## cubic AlGaRu2 (Fm-3m), on the lattice of Co2GaAl
SOGGA results
remark: without LO-TO splitting
ω_max(Γ): 431 1/cm

## Ga4B2As3Sb3 (P3m1), +0.5% biaxial strain in the (0001) plane
MACE-MPA-0 (machine-learned potential) results
remark: without LO-TO splitting
ω_max(Γ): 442 1/cm

## GePb2C2Sn (I-4m2)
HSE06 results
remark: without LO-TO splitting
ω_max(Γ): 591 1/cm

## tetragonal CuZr3 (P4/mmm)
PBEsol results
remark: without LO-TO splitting
ω_max(Γ): 197 1/cm

## cubic NiCa4 (Pm-3m)
PET-OMat-S (machine-learned potential) results
remark: without LO-TO splitting
ω_max(Γ): 213 1/cm

## monoclinic C2H3CuClN (P2_1/m), on the lattice of C2H3AuClN
r²SCAN+D3(BJ) results
remark: without LO-TO splitting
ω_max(Γ): 3115 1/cm

## rhombohedral AlCo3Ti2 (R-3m)
HSE06 results
remark: without LO-TO splitting
ω_max(Γ): 525 1/cm

## orthorhombic Zn7S3Te4 (Imm2), +3% shear strain between [001] and [100]
HSE06 results
remark: without LO-TO splitting
ω_max(Γ): 320 1/cm

## orthorhombic MgCd2Se2Te (Immm)
r2SCAN results
remark: without LO-TO splitting
ω_max(Γ): 207 1/cm

## monoclinic AlGaCaSe2S2 (P2_1), -1.6% biaxial strain in the (010) plane
PBEsol results
remark: without LO-TO splitting
ω_max(Γ): 442 1/cm

## orthorhombic PtCuPd4Fe2 (Cmmm), at 4 GPa
PBEsol results
remark: without LO-TO splitting
ω_max(Γ): 260 1/cm

## rhombohedral CdAu3Sc4 (R-3m), at 3 GPa
HSE06 results
remark: without LO-TO splitting
ω_max(Γ): 234 1/cm

## monoclinic AgYSr2Te4 (P2/m)
PBEsol results
remark: without LO-TO splitting
ω_max(Γ): 171 1/cm

## monoclinic In2Ag2TeSe3 (C2)
HSE06 results
remark: without LO-TO splitting
ω_max(Γ): 205 1/cm

## Hg3ZnS4 (I-42m)
GAM results
remark: without LO-TO splitting
ω_max(Γ): 264 1/cm

## tetragonal PdCoMn4Nb6 (I4/mmm)
PBEsol results
remark: without LO-TO splitting
ω_max(Γ): 287 1/cm